Relaxed structures from a DFT study of the step O-H* + O-AlMe2* → (O)2AlMe* + CH4 (earlier: AlMe3 monomer binds at O-H and loses Me as CH4) on amorphous InGaZnO4 with 6.9 OH per nm²

They can include metastable forms, forms that only their symmetry keeps from distorting, and reference structures, such as a clean host or a free molecule. Many lattices were held, and may come from another functional. Learned potentials proposed many of the starting structures, and made any amorphous part.

A slab (1 Al, 1 C, 12 Ga, 15 H, 12 In, 55 O and 12 Zn atoms), relaxed in r2SCAN+rVV10 with the first 49 atoms held:
108
Lattice="10.829 0 0 0.3179 10.7511 0 0 0 23" pbc="T T F"
H 6.159 1.301 4.788
H 9.985 6.903 4.75
O 6.706 1.677 5.482
H 1.831 8.44 5.487
O 10.09 6.826 5.7
O 8.868 9.608 5.8
H 6.772 5.285 5.884
O 2.513 8.651 6.131
H 3.297 10.146 6.311
O 6.423 4.947 6.713
Zn 3.717 7.121 6.652
Zn 6.086 3.032 6.78
O 2.601 5.678 6.766
Zn 0.766 6.134 6.838
Ga 9.493 8.29 6.821
In 7.698 0.346 6.874
O 3.888 10.652 6.912
O 5.386 7.717 7.192
O 0.259 7.92 7.801
O 4.489 2.702 7.864
Ga 4.83 9.322 7.923
O 7.258 2.042 8.019
O 1.716 3.176 7.993
Zn 1.709 9.127 7.986
H 9.552 5.044 8.146
O 6.345 10.305 8.126
In 2.622 1.39 8.152
O 10.501 5.272 8.197
O 8.415 7.617 8.2
In 3.377 4.463 8.328
In 6.727 6.307 8.395
O 9.246 10.389 8.537
O 0.994 0.127 8.631
O 3.435 8.629 8.993
In 5.629 1.426 9.35
O 4.987 5.459 9.332
Ga 10.218 0.599 9.431
O 8.09 4.944 9.369
O 9.913 2.411 9.484
Zn 8.079 2.971 9.499
In 7.68 9.351 9.533
In 0.573 3.853 9.64
In 10.23 7.105 9.588
O 3.678 0.929 9.87
O 2.184 5.177 9.933
Zn 4.381 7.154 10.131
O 6.287 7.765 10.135
O 6.467 2.804 10.714
Zn 2.419 8.977 10.718
O 0.568 8.515 10.627
O 6.571 0.067 10.732
O 1.549 2.355 10.886
Zn 5.706 4.565 11.027
O 10.383 5.561 10.959
Ga 8.677 4.97 11.197
O 8.771 8.329 11.186
O 9.955 0.379 11.278
Ga 2.906 1.205 11.623
O 3.263 7.306 11.667
Ga 7.133 7.542 11.839
Ga 10.267 9.369 11.805
O 8.892 3.306 11.998
O 7.191 5.715 11.992
In 2.388 5.363 12.052
O 3.049 10.106 12.087
In 10.769 2.222 12.237
In 6.522 1.246 12.366
O 4.316 4.558 12.364
O 4.437 1.63 12.682
Zn 4.128 8.595 12.893
O 6.025 8.482 12.955
O 0.855 4.21 13.085
O 1.637 1.358 13.252
O 10.864 9.621 13.534
Ga 4.707 3.241 13.579
O 7.473 0.011 13.807
O 6.579 2.888 13.805
Ga 8.373 3.297 13.809
Zn 1.939 10.242 13.89
O 9.769 2.088 14.217
O 8.428 7.894 14.202
O 2.329 6.05 14.269
Ga 7.071 9.153 14.339
H 2.528 7.013 14.411
Zn 9.265 0.288 14.492
O 9.079 4.798 14.538
O 2.992 8.649 14.506
Ga 0.179 5.105 14.578
Zn 10.368 8.411 14.92
In 1.635 2.38 15.006
O 3.564 3.452 15.004
Ga 8.571 6.402 15.317
H 3.486 8.807 15.322
O 10.485 6.648 15.49
Al 2.827 4.959 15.649
O 1.555 0.458 15.793
O 1.189 4.186 15.896
O 6.097 9.057 15.874
O 10.058 9.991 16.081
H 0.77 0.206 16.303
H 6.064 9.882 16.366
O 7.337 6.324 16.598
H 6.843 7.157 16.628
H 4.536 6.551 16.664
H 9.446 9.908 16.818
C 3.695 5.967 17.056
H 2.993 6.67 17.518
H 4.1 5.336 17.852

A slab (1 Al, 1 C, 12 Ga, 15 H, 12 In, 55 O and 12 Zn atoms), relaxed in rev-vdW-DF2 with the first 49 atoms held:
108
Lattice="10.829 0 0 0.3179 10.7511 0 0 0 23" pbc="T T F"
H 6.159 1.301 4.788
H 9.985 6.903 4.75
O 6.706 1.677 5.482
H 1.831 8.44 5.487
O 10.09 6.826 5.7
O 8.868 9.608 5.8
H 6.772 5.285 5.884
O 2.513 8.651 6.131
H 3.297 10.146 6.311
O 6.423 4.947 6.713
Zn 3.717 7.121 6.652
Zn 6.086 3.032 6.78
O 2.601 5.678 6.766
Zn 0.766 6.134 6.838
Ga 9.493 8.29 6.821
In 7.698 0.346 6.874
O 3.888 10.652 6.912
O 5.386 7.717 7.192
O 0.259 7.92 7.801
O 4.489 2.702 7.864
Ga 4.83 9.322 7.923
O 7.258 2.042 8.019
O 1.716 3.176 7.993
Zn 1.709 9.127 7.986
H 9.552 5.044 8.146
O 6.345 10.305 8.126
In 2.622 1.39 8.152
O 10.501 5.272 8.197
O 8.415 7.617 8.2
In 3.377 4.463 8.328
In 6.727 6.307 8.395
O 9.246 10.389 8.537
O 0.994 0.127 8.631
O 3.435 8.629 8.993
In 5.629 1.426 9.35
O 4.987 5.459 9.332
Ga 10.218 0.599 9.431
O 8.09 4.944 9.369
O 9.913 2.411 9.484
Zn 8.079 2.971 9.499
In 7.68 9.351 9.533
In 0.573 3.853 9.64
In 10.23 7.105 9.588
O 3.678 0.929 9.87
O 2.184 5.177 9.933
Zn 4.381 7.154 10.131
O 6.287 7.765 10.135
O 6.467 2.804 10.714
Zn 2.419 8.977 10.718
O 0.556 8.517 10.661
O 6.544 0.051 10.759
O 1.562 2.375 10.942
O 10.393 5.556 10.975
Zn 5.682 4.56 11.053
Ga 8.678 4.961 11.223
O 9.958 0.384 11.304
O 8.759 8.325 11.252
Ga 2.926 1.204 11.659
O 3.268 7.298 11.682
Ga 7.101 7.535 11.843
Ga 10.272 9.375 11.877
O 7.181 5.703 12.02
O 8.886 3.294 12.052
In 2.384 5.356 12.08
O 3.041 10.102 12.108
In 10.78 2.231 12.303
In 6.56 1.249 12.401
O 4.323 4.564 12.428
O 4.46 1.622 12.73
Zn 4.132 8.589 12.923
O 6.041 8.413 13.046
O 0.867 4.253 13.145
O 1.64 1.351 13.333
O 10.828 9.591 13.64
Ga 4.715 3.236 13.651
O 6.6 2.881 13.878
Ga 8.392 3.353 13.891
O 7.785 10.726 13.865
Zn 1.941 10.227 13.981
O 9.78 2.118 14.306
O 2.327 6.083 14.387
O 9.113 4.9 14.534
H 2.542 7.059 14.533
Ga 6.941 9.191 14.496
Zn 9.227 0.318 14.591
O 3.04 8.658 14.572
Ga 0.24 5.189 14.655
O 8.309 7.982 14.795
In 1.631 2.374 15.112
O 3.591 3.443 15.099
Zn 10.3 8.464 15.135
H 3.664 8.903 15.296
Ga 8.594 6.336 15.623
O 10.51 6.673 15.684
Al 2.866 4.967 15.754
O 5.622 9.383 15.763
O 1.604 0.449 15.915
O 1.206 4.202 15.994
O 10.15 10.133 16.233
H 5.63 10.261 16.182
H 0.77 0.202 16.378
H 4.527 6.645 16.74
O 7.497 5.78 16.931
H 9.538 10.084 16.986
C 3.79 5.943 17.169
H 6.868 6.47 17.204
H 3.079 6.544 17.761
H 4.327 5.274 17.86

A slab (1 Al, 1 C, 12 Ga, 15 H, 12 In, 55 O and 12 Zn atoms), relaxed in PBEsol with the first 49 atoms held:
108
Lattice="10.829 0 0 0.3179 10.7511 0 0 0 23" pbc="T T F"
H 6.159 1.301 4.788
H 9.985 6.903 4.75
O 6.706 1.677 5.482
H 1.831 8.44 5.487
O 10.09 6.826 5.7
O 8.868 9.608 5.8
H 6.772 5.285 5.884
O 2.513 8.651 6.131
H 3.297 10.146 6.311
O 6.423 4.947 6.713
Zn 3.717 7.121 6.652
Zn 6.086 3.032 6.78
O 2.601 5.678 6.766
Zn 0.766 6.134 6.838
Ga 9.493 8.29 6.821
In 7.698 0.346 6.874
O 3.888 10.652 6.912
O 5.386 7.717 7.192
O 0.259 7.92 7.801
O 4.489 2.702 7.864
Ga 4.83 9.322 7.923
O 7.258 2.042 8.019
O 1.716 3.176 7.993
Zn 1.709 9.127 7.986
H 9.552 5.044 8.146
O 6.345 10.305 8.126
In 2.622 1.39 8.152
O 10.501 5.272 8.197
O 8.415 7.617 8.2
In 3.377 4.463 8.328
In 6.727 6.307 8.395
O 9.246 10.389 8.537
O 0.994 0.127 8.631
O 3.435 8.629 8.993
In 5.629 1.426 9.35
O 4.987 5.459 9.332
Ga 10.218 0.599 9.431
O 8.09 4.944 9.369
O 9.913 2.411 9.484
Zn 8.079 2.971 9.499
In 7.68 9.351 9.533
In 0.573 3.853 9.64
In 10.23 7.105 9.588
O 3.678 0.929 9.87
O 2.184 5.177 9.933
Zn 4.381 7.154 10.131
O 6.287 7.765 10.135
O 6.467 2.804 10.714
Zn 2.419 8.977 10.718
O 0.57 8.517 10.627
O 6.562 0.066 10.737
O 1.55 2.36 10.908
Zn 5.704 4.568 11.033
O 10.385 5.554 10.955
Ga 8.679 4.963 11.196
O 8.775 8.328 11.188
O 9.954 0.384 11.281
Ga 2.913 1.2 11.63
O 3.263 7.296 11.664
Ga 7.137 7.534 11.835
Ga 10.275 9.375 11.805
O 8.893 3.313 12.028
O 7.193 5.708 11.996
In 2.399 5.348 12.07
O 3.05 10.097 12.094
In 10.772 2.229 12.258
In 6.532 1.238 12.377
O 4.33 4.548 12.384
O 4.445 1.609 12.689
Zn 4.14 8.582 12.876
O 6.032 8.463 12.964
O 0.847 4.242 13.101
O 1.637 1.344 13.269
O 10.865 9.604 13.542
Ga 4.701 3.216 13.59
O 6.58 2.862 13.828
Ga 8.371 3.296 13.839
O 7.773 10.745 13.85
Zn 1.948 10.22 13.905
O 9.763 2.071 14.228
O 8.431 7.87 14.24
O 2.382 6.036 14.327
Ga 7.066 9.124 14.36
Zn 9.255 0.27 14.488
H 2.59 7.02 14.459
O 3.024 8.621 14.5
O 9.077 4.766 14.635
Ga 0.19 5.096 14.623
Zn 10.343 8.396 14.925
In 1.637 2.337 15.045
O 3.572 3.393 15.028
H 3.558 8.804 15.299
Ga 8.571 6.385 15.387
O 10.491 6.641 15.532
Al 2.852 4.914 15.694
O 1.552 0.406 15.814
O 1.191 4.147 15.929
O 6.075 8.986 15.888
O 10.14 10.009 16.081
H 0.689 0.14 16.221
H 6.094 9.793 16.429
H 6.846 7.269 16.596
O 7.334 6.414 16.666
H 9.556 9.945 16.855
H 4.816 5.938 16.994
C 3.749 5.746 17.202
H 3.277 6.7 17.495
H 3.708 5.08 18.082
